DFT results

According to PBEsol, Al3 As4 In2 P1(010) (Imm2) (t<sub>film</sub> = 4.1 Å) has an ionisation energy of 5.28 eV. According to PBEsol, tetragonal ZrO<sub>2</sub>(100) (t<sub>film</sub> = 3.6 Å) has an ionisation energy of 6.14 eV. According to PBEsol, Co1 In2 Na3 O6(010) (C2/m) (t<sub>film</sub> = 4.7 Å) has an ionisation energy of 3.46 eV. At the PBEsol level, the (11-20) surface of MgZn2S3 (R3m) (5.8 Å film) shows an ionisation energy of 6.17 eV. According to LDA, an isolated sheet of beta-InSe (2 monolayers) has an ionisation energy of 5.88 eV. At the PBEsol level, Cd3 Mg1 O4(010) (Amm2) (t<sub>film</sub> = 8.7 Å) shows an ionisation energy of 5.41 eV. At the PBE+D3(BJ) level, Al5 Ga1 Sb6(010) (Cm) (t<sub>film</sub> = 19.8 Å) shows an ionisation energy of 4.59 eV. According to r2SCAN, the (010) surface of Pb3Se2Te (P21/m) (8.8 Å film) has an ionisation energy of 4.89 eV. At the HSE06@PBE level, the (001) surface of HfZrO4 (P21/c) (10.8 Å film) shows an ionisation energy of 7.73 eV. According to PBE, wurtzite InN(11-20) (t<sub>film</sub> = 5.4 Å) has an ionisation energy of 5.18 eV. According to PBEsol+D3(BJ), As1 In2 Sb1(11-20) (P3m1) (t<sub>film</sub> = 9.0 Å) has an ionisation energy of 4.94 eV. According to HSE03, N3 Sc2 Y1(010) (Immm) (t<sub>film</sub> = 9.3 Å) has an ionisation energy of 3.73 eV. At the r2SCAN+D3(BJ) level, a sheet of Hf4TiSnS12 (P-1) (1 layer) shows an ionisation energy of 6.70 eV. At the LAK level, an isolated sheet of Bi1 Ge1 Sb1 Te4 (R3m) (2 monolayers) (remark: doubtful) shows an ionisation energy of 5.11 eV. At the r2SCAN+rVV10 level, an isolated sheet of Br4 Nb2 S3 Se1 (Cm) (3 monolayers) shows an ionisation energy of 5.75 eV. At the r2SCAN+rVV10 level, an isolated sheet of S3 Sb4 Se3 shows an ionisation energy of 5.40 eV. At the r2SCAN+D4 level, the (11-20) surface of Cd2PCl (R3m) (8.6 Å film) shows an ionisation energy of 5.51 eV. According to PBE, Br1 Cd1 S2 Sb1(010) (C2/m) (t<sub>film</sub> = 7.8 Å) has an ionisation energy of 6.07 eV. At the PBE level, wurtzite AlAs(11-20) (t<sub>film</sub> = 6.1 Å) shows an ionisation energy of 5.44 eV. In the lab, AlAs (F-43m) shows an ionisation energy of 6 eV. According to HSE06@PBE, an isolated sheet of Ga1 In3 Se4 (Cm) (2 monolayers) (remark: doubtful) has an ionisation energy of 6.06 eV. At the PBEsol level, a sheet of BAs shows an ionisation energy of 4.96 eV. According to WC, the (11-20) surface of SnSi3 (R3m) (6.0 Å film, hydrogen-capped) has an ionisation energy of 4.75 eV. At the revPBE level, La1 Lu1 O3(11-20) (P3m1) (t<sub>film</sub> = 7.5 Å) shows an ionisation energy of 3.74 eV. According to HSE06, a neutral Bi-on-Se antisite (site 2 of 4) in a sheet of BiSb3Se4Te2 (20-atom cell) (remark: doubtful) has an ionisation energy of 5.06 eV. At the PBE level, Al1 Ga1 Sb2(010) (Pmc2<sub>1</sub>) (t<sub>film</sub> = 22.5 Å) shows an ionisation energy of 4.42 eV. According to r2SCAN, Al1 In2 P2 Sb1(010) (Imm2) (t<sub>film</sub> = 10.7 Å) has an ionisation energy of 4.81 eV. According to PBEsol, the (11-20) surface of MgCdTe2 (P3m1) (4.6 Å film) has an ionisation energy of 5.81 eV. According to r2SCAN+rVV10, an isolated sheet of Bi2 Mn1 Te4 (R-3m) (2 monolayers) has an ionisation energy of 4.74 eV. At the HSE06@PBE level, Hg1 Mg1 S2(11-20) (R3m) (t<sub>film</sub> = 8.3 Å) shows an ionisation energy of 6.77 eV. At the PBE level, the (110) surface of chalcopyrite CuAlSe2 (I-42d) (6.0 Å film) shows an ionisation energy of 5.49 eV. According to PBEsol, Hf1 O4 Ti1(001) (P2<sub>1</sub>) (t<sub>film</sub> = 10.1 Å) has an ionisation energy of 4.50 eV. At the PBE level, Cd1 Hg1 S1 Se1(11-20) (R3m) (t<sub>film</sub> = 8.6 Å) shows an ionisation energy of 5.66 eV.